Computed values

Q: What does PET-OMAD-S (machine-learned potential) give for rhombohedral N₃Nb₂Ta [R32]?
A: The shear modulus (Hill average) is 192.9 GPa, the Young's modulus (Hill average) is 477.2 GPa, the elastic constant C11 is 528.0 GPa, the elastic constant C12 is 177.4 GPa, the elastic constant C13 is 157.9 GPa and the elastic constant C33 is 694.2 GPa.

Task: estimate the PBE0 result for ZnGeN2 [I-42d] (+1% biaxial strain in the (001) plane, other dimensions held).
Answer: calculated smallest direct gap 3.523 eV
When ZnGeN2 (Pna21) is measured, the band gap is 3.4 eV (vapor-liquid-solid grown, photoluminescence).

Task: estimate the HSE06 hybrid DFT result for hexagonal Hf₅S₆Ti [P6̄2m].
Answer: volume 17 Å³/atom

Q: What does rVV10 give for anatase titanium dioxide?
A: The calculated smallest direct gap is 2.381 eV.
In experiments on TiO2 (I41/amd), the smallest direct gap is 3.5 eV (anatase).

Q: What does DFT (PBEsol) give for Sc4La3BiO12 [P1] (+2% biaxial strain in the (001) plane, other dimensions held)?
A: The static permittivity is 38.

Q: What does DFT (PBEsol) give for rhombohedral InSTeY [R3m]?
A: The volume is 29 Å³/atom.

Q: What does DFT (PBEsol) give for tetragonal potassium tetrabromoplatinate(II) (K₂PtBr₄) [P4/mmm]?
A: The calculated smallest direct gap is 1.424 eV.

Task: estimate the SG4 result for omega-phase titanium (ε = +2.4% along [11̄00], all other strain components zero).
Answer: lowest optical phonon at the zone centre (negative if imaginary) 127.1 cm⁻¹